hexagonal SnNbS₂ [No. 194] by PBEsol+SOC => electrical resistivity at 300 K 29.0 μΩ-cm
monoclinic Ca₂Zn₃Ga [No. 8] by r2SCAN meta-GGA => electrical resistivity at 300 K 24.0 μΩ-cm